{"compound": "alpha-zinc orthovanadate", "system": "tellurium on the vanadium site (Te_V), on 1 of 4 sublattice sites", "method": "mBEEF", "net spin moment of the cell [μB]": 0.998, "largest spin moment on one atom [μB]": 0.304}
{"compound": "tetragonal CsFeF4", "space_group": "P4/nmm", "system": "neutral cesium monovacancy (V_Cs) (site 1 of 2), 24-atom simulation cell", "method": "SCAN+rVV10", "remark": "not the ground state", "net spin moment of the cell [μB]": 19, "largest spin moment on one atom [μB]": 4.122}
{"compound": "orthorhombic Ba2In2O5 (barium indate)", "space_group": "Pmm2", "system": "cadmium on the indium site (Cd_In) (6-fold site), 25% Cd doping", "method": "DFT-PBEsol", "remark": "doubtful", "net spin moment of the cell [μB]": 0.374, "largest spin moment on one atom [μB]": 0.075}
{"compound": "chalcopyrite CdGeP2", "space_group": "I-42d", "system": "Ti substituting for Cd, 1 in 8", "method": "DFT-r2SCAN", "net spin moment of the cell [μB]": 2, "largest spin moment on one atom [μB]": 1.257}